{"compound": "monoclinic HfO2", "system": "W_i defect, charge +3, spin 1/2, about C1 symmetry", "method": "PBEsol on HSE06 geometries", "total spin population on the Hf atoms [electrons]": 0.14, "total spin population on the O atoms [electrons]": 0.32, "total spin population on the W atoms [electrons]": 0.54}
{"compound": "HfZrO4", "space_group": "Pc", "system": "interstitial O, polar orthorhombic phase, Hf and Zr in alternate (001) planes, charge -1, spin 1/2, about C1 symmetry", "method": "DD-PBE0 on HSE06 geometries", "remark": "this charge is never the stable one", "total spin population on the Hf atoms [electrons]": 0.01, "total spin population on the O atoms [electrons]": 1.01, "total spin population on the Zr atoms [electrons]": -0.02}